When Zr$_4$Hf$_3$TiGe$_4$ (space group #121) is calculated with r2SCAN, the mass per unit volume is 8.804 g cm⁻³, the average nearest-neighbor distance is 2.804 Å, the cell length a is 5.555 Å, the c-axis lattice parameter is 15.14 Å and the mean bond length between the Hf site and its 8 nearest neighbours is 2.808 Å.
We ran r2SCAN on MgS (space group #186) (P63mc starting geometry) and found that its mass per unit volume is 2.072 g cm⁻³, its average nearest-neighbor distance is 2.447 Å, its cell length a is 4.004 Å, its c-axis lattice parameter is 19.52 Å and its shortest Mg–X distance (X any atom) is 2.444 Å. Experiment gives MgS (cubic, Fm-3m) a density of 2.68 g/cm³ (298 K).
We ran r2SCAN on epsilon-FeSi ((001) plane strained biaxially by +2%) and found that its mass per unit volume is 6.348 g cm⁻³, its average nearest-neighbor distance is 2.272 Å, its d$_{min}$(Fe–first shell) is 2.272 Å, its distance from iron to the furthest atom in its first coordination sphere is 2.740 Å and its ε$_⊥$ (normal to the (001) plane) is -1.211 %. Measurements on unstrained FeSi (P213) find a density of 6.162 g/cm³ (X-ray).
We ran r2SCAN on Cd$_3$Pt$_4$Li (space group #139) and found that its mass per unit volume is 14.37 g cm⁻³, its average nearest-neighbor distance is 2.797 Å, its cell length a is 4.113 Å, its c-axis lattice parameter is 15.37 Å and its mean bond length between the Li site and its 12 nearest neighbours is 2.825 Å.
When PbZnCd2Se2Te2 (space group Cm) is calculated with PBEsol, the mass per unit volume is 6.274 g cm⁻³, the average nearest-neighbor distance is 2.628 Å, the cell length a is 15.82 Å, the length of lattice vector b is 4.290 Å, the c-axis lattice parameter is 7.446 Å and the lattice angle β of the conventional cell is 107.5 degrees.
When Al$_6$P$_3$As$_2$Sb (space group #156) is calculated with r2SCAN, the mass per unit volume is 3.213 g cm⁻³, the average nearest-neighbor distance is 2.420 Å, the cell length a is 3.989 Å, the c-axis lattice parameter is 19.74 Å and the mean bond length between the Al site and its 4 nearest neighbours is 2.453 Å.
When Ga3Al2P5 (space group R3m) is calculated with r2SCAN, the mass per unit volume is 3.405 g cm⁻³, the average nearest-neighbor distance is 2.364 Å, the cell length a is 3.864 Å, the c-axis lattice parameter is 47.30 Å and the mean bond length between the P site and its 4 nearest neighbours is 2.366 Å.
We ran r2SCAN on MgY2Cu (space group P4/mmm) and found that its mass per unit volume is 4.517 g cm⁻³, its average nearest-neighbor distance is 3.088 Å, its cell length a is 3.520 Å, its c-axis lattice parameter is 7.885 Å and its mean bond length between the Cu site and its 8 nearest neighbours is 2.992 Å.
When Sr$_3$Ti$_2$ZrO$_9$ (space group #164) is calculated with r2SCAN, the mass per unit volume is 5.191 g cm⁻³, the average nearest-neighbor distance is 2.123 Å, the cell length a is 5.631 Å, the c-axis lattice parameter is 6.919 Å and the mean bond length between the Zr site and its 6 nearest neighbours is 2.066 Å.
When PtAlSi (space group F-43m) is calculated with r2SCAN, the mass per unit volume is 8.523 g cm⁻³, the average nearest-neighbor distance is 2.511 Å, the cell length a is 5.798 Å and the mean bond length between the Al site and its 4 nearest neighbours is 2.511 Å.
When Y$_5$SbP$_4$ (space group #71) is calculated with r2SCAN, the mass per unit volume is 4.716 g cm⁻³, the average nearest-neighbor distance is 2.843 Å, the cell length a is 4.070 Å, the length of lattice vector b is 5.818 Å, the c-axis lattice parameter is 20.52 Å and the mean bond length between the P site and its 6 nearest neighbours is 2.874 Å.
We ran PBEsol on MgGeS2 (space group R-3m) and found that its mass per unit volume is 3.599 g cm⁻³, its average nearest-neighbor distance is 2.630 Å, its cell length a is 3.750 Å, its c-axis lattice parameter is 18.30 Å and its mean bond length between the S site and its 6 nearest neighbours is 2.649 Å.
We ran r2SCAN on CrW$_2$Ni$_9$ (space group #164) and found that its mass per unit volume is 11.36 g cm⁻³, its average nearest-neighbor distance is 2.518 Å, its cell length a is 5.082 Å, its c-axis lattice parameter is 6.196 Å, its mean interatomic distance between chromium and its 12 nearest neighbouring atoms is 2.550 Å and its mean interatomic distance between tungsten and its 12 nearest neighbouring atoms is 2.531 Å.
We ran PBEsol on PdAl (space group P213) and found that its mass per unit volume is 7.760 g cm⁻³, its average nearest-neighbor distance is 2.548 Å, its cell length a is 4.851 Å and its mean bond length between the Al site and its 13 nearest neighbours is 2.784 Å. Experimentally, it has a = 4.867 Å (FeSi type (B20), high-temperature phase). Experimentally, PdAl (rhombohedral, R-3) has a density of 7.75 g/cm³ (298 K, X-ray density, X-ray diffraction).
We ran r2SCAN+D3(BJ) on GeS$_2$ (space group #205) and found that its mass per unit volume is 4.316 g cm⁻³, its average nearest-neighbor distance is 2.433 Å, its cell length a is 5.948 Å and its shortest Ge–X distance (X any atom) is 2.433 Å. Experimentally, GeS2 (orthorhombic, Fdd2) has a density of 2.94 g/cm³ (287 K).
When BiSeCl (space group #186) is calculated with HSE06+D3, the mass per unit volume is 5.877 g cm⁻³, the average nearest-neighbor distance is 2.856 Å, the cell length a is 4.098 Å, the c-axis lattice parameter is 12.56 Å and the mean bond length between the Cl site and its 3 nearest neighbours is 2.924 Å.